When thermal ALD of TiSi2 on Si-terminated C49-TiSi2(021) (axes a < c < b) from Ti(N(CH3)2)3Cp, then SiH3N(CH3)2 (doses: 10 Pa for 2 s then 100 Pa for 10 s, with 5 s purges) is calculated with a mean-field microkinetic model on r2SCAN+rVV10//rev-vdW-DF2 (worse than guessing on published processes) (remark: this model missed its lab check; the model has no sink for the precursor's carbon, so any that stays limits growth; no growth of TiSi2, with solid Si3N4 favoured; that may be false, as this functional puts deposition too far uphill), the net GPC (Si, 100 °C) is 0.00 atoms/nm², the net GPC (Ti, 100 °C) is 0.00 atoms/nm², the net GPC (Si, 200 °C) is 0.00 atoms/nm², the net GPC (Ti, 200 °C) is 0.00 atoms/nm², the net GPC (Si, 300 °C) is 0.00 atoms/nm² and the net GPC (Ti, 300 °C) is 0.00 atoms/nm².

We ran a mean-field microkinetic model on RPBE//rev-vdW-DF2 (worse than guessing on published processes) on TiI₄/Si₂Cl₆/H₂ thermal ALD of Ti₅Si₃ (dosed in that order) on Si/Ti-terminated Ti₅Si₃(0001) (doses: 10 Pa for 2 s then 100 Pa for 10 s then 100 Pa for 10 s, with 5 s purges) (remark: this model missed its lab check; some by-products' volatility is assumed; etching; that may be false, as this functional puts deposition too far uphill; the amount may depend on the film's assumed reach) and found that its net GPC (Si, 400 °C) is -4.6 atoms/nm² and its net GPC (Ti, 400 °C) is -7.7 atoms/nm².

We ran a mean-field microkinetic model on RPBE//rev-vdW-DF2 (worse than guessing on published processes) on thermal ALD of TiSi on Si-terminated TiSi(210) (axes b < c < a) from TiCl4, then SiH2I2 (doses: 10 Pa for 2 s then 100 Pa for 10 s, with 5 s purges) (remark: this model missed its lab check; some by-products' volatility is assumed; no growth of TiSi; that may be false, as this functional puts deposition too far uphill; the amount may depend on the film's assumed reach) and found that its net GPC (Si, 400 °C) is 0.00 atoms/nm² and its net GPC (Ti, 400 °C) is 0.00 atoms/nm².

We ran a mean-field microkinetic model on RPBE//rev-vdW-DF2 (worse than guessing on published processes) on the thermal ALD cycle WOCl₄ → purge → SiH₃Cl → purge for WSi₂ on Si-terminated WSi₂(112) of the tetragonal phase (doses: 10 Pa for 2 s then 100 Pa for 10 s, with 5 s purges) (remark: this model missed its lab check; some by-products' volatility is assumed; saturation is unsure, as dense layers rebuild the surface; no growth of WSi2, with solid SiO2 favoured; that may be false, as this functional puts deposition too far uphill; not yet steady) and found that its net GPC (Si, 400 °C) is 0.085 atoms/nm² and its net GPC (W, 400 °C) is 0.043 atoms/nm².

We ran a mean-field microkinetic model on rev-vdW-DF2 (worse than guessing on published processes) on thermal ALD of ZrSi2 on Si-terminated ZrSi2(021) (axes c < a < b) from ZrCp2Cl2, then Si2Cl6, then H2 (doses: 10 Pa for 2 s then 100 Pa for 10 s then 100 Pa for 10 s, with 5 s purges) (remark: this model missed its lab check; the model has no sink for the precursor's carbon, so any that stays limits growth; some by-products' volatility is assumed; no growth of ZrSi2, with solid C favoured; that may be false, as this functional puts deposition too far uphill) and found that its net GPC (Si, 200 °C) is 0.00 atoms/nm², its net GPC (Zr, 200 °C) is 0.00 atoms/nm², its net GPC (Si, 300 °C) is 0.00 atoms/nm², its net GPC (Zr, 300 °C) is 0.00 atoms/nm², its net GPC (Si, 400 °C) is 0.24 atoms/nm² and its net GPC (Zr, 400 °C) is 0.13 atoms/nm².